{"compound": "ordered Ga0.5Al0.5P", "space_group": "R-3m", "system": "(11-20) face, 9.6 Å thick", "method": "DFT (LDA)", "remark": "doubtful: it includes the strain energy of another functional's geometry", "γ_surf [J/m²]": 1.06}
{"compound": "SrTcO3", "space_group": "C2/m", "system": "(110) face, 10.4 Å thick", "method": "DFT (LDA)", "remark": "doubtful: it includes the strain energy of another functional's geometry", "γ_surf [J/m²]": 0.90}
{"compound": "LaScSe2", "space_group": "R-3m", "system": "(11-20) surface, 7.9 Å film", "method": "r²SCAN+D3(BJ)+SOC", "remark": "doubtful: it includes the strain energy of another functional's geometry", "γ_surf [J/m²]": 1.11}
{"compound": "Zr2AuB2", "space_group": "Cmmm", "system": "(110) surface, 6.1 Å film", "method": "r²SCAN+SOC", "remark": "doubtful: it includes the strain energy of another functional's geometry", "γ_surf [J/m²]": 2.66}